{"formula": "BaSrLaWO6", "sg": "P-1", "xc": "r2SCAN+U", "saturation magnetization [T]": 0.075}
{"formula": "triclinic LiMn₂SnO₆", "sg": "P1, no. 1", "xc": "r2SCAN+U", "saturation magnetization [T]": 0.79}
{"formula": "BaLaBiFeO6", "sg": "Cm", "xc": "r2SCAN+U", "saturation magnetization [T]": 0.34, "spin polarization P at the Fermi energy [%]": -39}
{"formula": "monoclinic Fe₂P₅O₁₆", "sg": "P2/c, no. 13", "xc": "r2SCAN+U", "saturation magnetization [T]": 0.33, "spin polarization P at the Fermi energy [%]": 100}
{"formula": "tetragonal Hf₂CoB₂", "sg": "P4/mbm, no. 127", "xc": "DFT-r2SCAN", "saturation magnetization [T]": 0.24, "spin polarization P at the Fermi energy [%]": 41}
{"formula": "triclinic Fe₆OF₁₁", "sg": "P1, no. 1", "xc": "r2SCAN+U", "saturation magnetization [T]": 0.054}
{"formula": "monoclinic TlSn₅Br₁₂", "sg": "C2/m, no. 12", "xc": "r2SCAN+rVV10", "saturation magnetization [T]": 0.019, "spin polarization P at the Fermi energy [%]": -79}
{"formula": "tetragonal Co₂RhPd", "sg": "P4/mmm, no. 123", "xc": "DFT-r2SCAN", "saturation magnetization [T]": 1.24, "spin polarization P at the Fermi energy [%]": -60}
{"formula": "orthorhombic CoNi₁₄Rh", "sg": "Amm2, no. 38", "xc": "DFT-r2SCAN", "saturation magnetization [T]": 0.88, "spin polarization P at the Fermi energy [%]": -75}
{"formula": "La2CuNiO6", "sg": "R-3", "xc": "r2SCAN+U", "saturation magnetization [T]": 0.10, "spin polarization P at the Fermi energy [%]": -100}
{"formula": "rhombohedral CaMg₂Co₉", "sg": "R-3m, no. 166", "xc": "DFT-r2SCAN", "saturation magnetization [T]": 1.06, "spin polarization P at the Fermi energy [%]": -60}
{"formula": "orthorhombic Np₂Au₃Al₄Si₂", "sg": "Cmmm, no. 65", "xc": "DFT-r2SCAN", "saturation magnetization [T]": 0.45, "spin polarization P at the Fermi energy [%]": 10}